## Na3SeO4F (space group P-43m, No. 215)
HSE06+BSE results
binding energy of the lowest direct exciton: 2.627 eV
energy of the lowest bright exciton: 5.047 eV
refractive index at 589 nm with excitons: 1.628

## KF (space group Fm-3m), -1.6% biaxial strain in the (111) plane
r2SCAN meta-GGA results
lowest optical phonon at the zone centre (negative if imaginary): 203.5 cm⁻¹